Computed values

Calculations on ordered Ta0.5Nb0.5Co3 (space group No. 225) (ε_biax = +3% in the (110) plane, all other strains zero) with PET-OMat-S (machine-learned potential) yield a strain energy E_s of 30.59 meV atom⁻¹ and an avg. in-plane stress (+ = tension) of 12.90 GPa.